Simulation summary

Compound; Space group; System; Method; Remark; Surface energy [J/m²]
rhombohedral AlCu; No. 166; (10-10)-oriented surface, film 6.4 angstroms in thickness; PET-OMat-S (machine-learned potential); -; 1.05
rocksalt silver(I) bromide; -; (001)-oriented surface, film 14.6 angstroms in thickness; PBE+D3(BJ); -; 0.34
tetragonal In3P2Sb; No. 119; (100)-oriented surface, film 10.8 angstroms in thickness; LDA; doubtful: it includes the strain energy of another functional's geometry; 0.65
MoGe2; Pnma; (100) surface, 9.5 Å film; PBEsol; -; 2.05